First-principles data

| Compound | Symmetry | Case | Method | Result |
|---|---|---|---|---|
| ScInBiO2 (scandium indium bismuth oxide) | No. 107 | -1.2% equibiaxial strain in (001) | revTPSS | electronic density of states near the Fermi level (within about 0.2 eV) 0.201 states/eV per atom |
| intermetallic MnCoPtNi | No. 47 | +1.5% equibiaxial strain in (001) | LDA | electronic density of states near the Fermi level (within about 0.2 eV) 1.436 states/eV per atom; mean carrier speed at the Fermi energy 2.382 10⁵ m/s; spin polarisation of the electronic states near the Fermi level -16.84 %; largest single-site spin moment (m_max) 3.281 μ_B |
| CrB-type YGe | Cmcm | +3.6% shear strain between [010] and [100] | r²SCAN | electronic density of states near the Fermi level (within about 0.2 eV) 0.461 states/eV per atom; mean carrier speed at the Fermi energy 4.936 10⁵ m/s; E_strained − E_unstrained 5.048 meV/atom; shear stress 1.966 GPa |
| intermetallic WNi4 | No. 87 | +2% strain along [100], no Poisson relaxation | PBEsol | electronic density of states near the Fermi level (within about 0.2 eV) 0.938 states/eV per atom; E_strained − E_unstrained 5.028 meV/atom; σ_uniaxial (tensile > 0) 7.013 GPa |